{"compound": "monoclinic Al3C3Cr4Zr2", "space_group": "C2/c", "method": "r2SCAN", "shortest Cr–C bond length [Å]": 1.98, "shortest Zr–C bond length [Å]": 2.29, "distance between nearest aluminum atoms [Å]": 2.62}
{"compound": "Cs2Ba2US6", "space_group": "C2/m", "method": "r²SCAN+rVV10", "shortest U–S bond length [Å]": 2.57, "shortest Ba–S bond length [Å]": 3.11, "shortest Cs–S bond length [Å]": 3.47}
{"compound": "CuSe3O9", "space_group": "Cc", "method": "r2SCAN", "shortest Se–O bond length [Å]": 1.60, "shortest Cu–O bond length [Å]": 1.91}
{"compound": "orthorhombic La5Se2Sn2", "space_group": "Cmce", "method": "r²SCAN+rVV10", "distance between nearest tin atoms [Å]": 3.03, "shortest La–Se bond length [Å]": 3.05}
{"compound": "orthorhombic EuH4Zn", "space_group": "Pnma", "method": "r2SCAN", "shortest Zn–H bond length [Å]": 1.61, "shortest Eu–H bond length [Å]": 2.38}
{"compound": "tetragonal Ag2CeLaSb4", "space_group": "P4mm", "method": "r²SCAN+rVV10", "shortest Ag–Sb bond length [Å]": 2.86, "distance between nearest antimony atoms [Å]": 3.10, "shortest Ce–Sb bond length [Å]": 3.23, "shortest La–Sb bond length [Å]": 3.27}
{"compound": "monoclinic Ag3CeCl7", "space_group": "Cm", "method": "r²SCAN+rVV10", "shortest Ag–Cl bond length [Å]": 2.59, "shortest Ce–Cl bond length [Å]": 2.66}
{"compound": "rhombohedral Ag2BiI6Na", "space_group": "R3", "method": "r²SCAN+rVV10", "shortest Ag–I bond length [Å]": 2.99, "shortest Bi–I bond length [Å]": 3.08, "shortest Na–I bond length [Å]": 3.12}